First-principles data

Pu2Br8F (space group C2/m); HSE; computed VBM–CBM gap: 0.00 eV
Y6FeBr10 (space group P-1); HSE; computed VBM–CBM gap: 0.67 eV
K2AuTlO (space group P21/m); HSE; computed VBM–CBM gap: 0.37 eV
Sr4BiSbO (space group Cmcm); r2SCAN+rVV10; computed VBM–CBM gap: 1.24 eV
LaSc3Se6 (space group P2_1/m); HSE; computed VBM–CBM gap: 1.05 eV
CsGdTeS (space group P-6m2); r2SCAN+rVV10; computed VBM–CBM gap: 1.53 eV
AlV2Te4 (space group Fd-3m); HSE; computed VBM–CBM gap: 0.00 eV
Cs2KMoF6 (space group Fm-3m); HSE; computed VBM–CBM gap: 4.40 eV